First-principles data

Q: What does PBE give for Nb2MoCN2 (P3m1)?
A: The density of states within about 0.2 eV of the Fermi level is 0.237 states/eV per atom.